Formula & Symmetry & Method & Electron effective mass m* [m0] \\
\hline
ordered MgAl0.25Ga0.75AsO & P1 & optPBE-vdW & 0.15 \\
ordered PtS1.75Te0.25 & R3m & optB88-vdW & 0.35 \\